Simulation summary

According to r2SCAN+rVV10, the reaction Ru(chd)(CO)3 → Ru(chd)(CO)2* + CO (Ru(chd)(CO)3 = tricarbonyl(1,3-cyclohexadiene)ruthenium) at a full inhibitor layer of butylphosphonic acid (bound by BuPO3H2 + OH* → PC4H10O3* + H2O; 3.4 per nm²) on amorphous SiO2 with 4.1 OH per nm² (1.45 nm² cell) (remark: not checked against measurements; from a constrained structure, not a true saddle; one patch of a glass that a learned potential made; the slab has a lower form) has a TS energy relative to separated reactants of 3.37 eV, an activation energy from the adsorbed state of 4.13 eV and a transition-state energy difference between the inhibited and uninhibited surfaces (inhibited − uninhibited, each at its best site) of 2.50 eV.
According to rev-vdW-DF2//r2SCAN+rVV10, the reaction [C5H5N]* + MoO2Cl2 → [C5H5N]·MoO2Cl2 at a full inhibitor layer of pyridine (bound by pyridine → pyridine*; 0.9 per nm²) on a-Al₂O₃ (7.2 OH/nm²) (1.11 nm² of surface per supercell) (remark: not checked against measurements; one patch of a glass that a learned potential made; the slab has a lower form) has a TS energy relative to separated reactants of 0.08 eV, an activation energy from the adsorbed state of 1.56 eV, an energy of the adsorbed products relative to the separated reactants of -0.40 eV and a reaction energy from the separated reactants to the separated products of 0.56 eV.